Simulation summary

compound; space group; case; theory; remark; result
CrB-type YSi; Cmcm, orthorhombic; -4.5% uniaxial deformation along [010], cell otherwise fixed; DFT-HSE06; without LO-TO splitting; top zone-centre optical mode 380 cm⁻¹
YCu4Ga2; I4/mmm, tetragonal; at the lattice parameters of YCu4Al2; HSE03; -; calculated E_gap 0.00 eV
CaAgSi3; I4mm, tetragonal; -; PET-MAD-S 1.6 (machine-learned potential); -; lowest optical phonon frequency at Γ (imaginary shown as negative) 88.94 cm⁻¹
AgHS; Aem2; +0.75% biaxial strain in the (100) plane; r²SCAN+D3(BJ); without LO-TO splitting; top zone-centre optical mode 2430 cm⁻¹